Computed values

When Na2LiWO3F3 (R3) is calculated with DFT-r2SCAN (remark: doubtful: the cell and its end members may not have kept one structure), the energy of mixing from Na3WO3F3 and Li3WO3F3 in the R3 structure is 8.654 meV/atom.